Simulation summary

Task: estimate the GAM result for Mg2PSb3 [Cmc21].
Answer: bulk modulus B0 32 GPa

Task: estimate the HSE06 result for MgBe2Zn2S5 [R3m] (biaxially strained by -1% in the (10-10) plane).
Answer: calculated minimum vertical band gap 4.057 eV, total energy per atom referenced to zero strain 2.057 meV per atom and average of the two in-plane principal stresses (tension taken as positive) -1.470 GPa